First-principles data

Tl₃In₅Se₈ [P422, no. 89] by r²SCAN+rVV10 → heat of formation -0.64 eV/atom
cubic GaMo₄Se₈ by DFT (r2SCAN) → density 6.69 g/cm³, E_compound − E_competing phases 15 meV per atom, atomization energy per atom 4.21 eV/atom
AgCuCdSiTe₄ [I4̄, no. 82] by DFT (r2SCAN) → density 5.74 g/cm³, E_compound − E_competing phases 5 meV per atom, atomization energy per atom 2.93 eV/atom
Sr₄SnN₄ [P2₁/c, no. 14], temperature: 300 by hybrid DFT (HSE06) → lattice part of the thermal conductivity parallel to c at 300 K (Boltzmann transport theory, HSE06 hybrid DFT) 2.18 W m-1 K-1
BaMnTeO₆ [P312, no. 149] by r²SCAN+U → rigidity modulus 47 GPa, elastic modulus (E) 122 GPa
KSiH₃ [Pnma, no. 62] by HSE06+D3 → calculated minimum direct band gap 3.00 eV, density 1.58 g/cm³, E_compound − E_competing phases 58 meV per atom
ScTi [P6̄m2, no. 187] by DFT (r2SCAN) → rigidity modulus 37 GPa, elastic modulus (E) 95 GPa
Ba2CaTeO6 [Fm-3m] by hybrid DFT (HSE06) → atomic volume 14.8 Å^3/atom
ScInS₃ [I4₁/amd, no. 141], temperature: 600, bands: hse06, carriers: electrons, doping: 19 by AMSET without the carriers' screening of phonons (r²SCAN's bands fitted to HSE06's, with spin-orbit coupling) → S (AMSET, ne = 10¹⁹ cm⁻³, T = 600 K) -337 μV K⁻¹, AMSET power factor at 600 K and optimal electron doping 3.5 μW/(cm K²), AMSET power factor at 600 K and optimal electron doping along the most favourable axis 5.2 μW/(cm K²), AMSET n-type PF_best/PF_worst at 600 K and the optimal doping for the best axis 25.2, maximum n-type thermoelectric figure of merit at 600 K for an assumed κL 0.18
V₃GeC₂ [P6₃/mmc, no. 194], (101̄1) facet by DFT (r2SCAN) → surface energy 1.79 J/m2
P₂S₃ [P2₁/c, no. 14] by r²SCAN+rVV10 → max. principal κL (300 K, BTE, r2SCAN) 10.18 W m-1 K-1
La2ZrO5 [Pnma] by hybrid DFT (HSE06) → calculated minimum direct band gap 5.62 eV, calculated SOC-corrected band gap 5.54 eV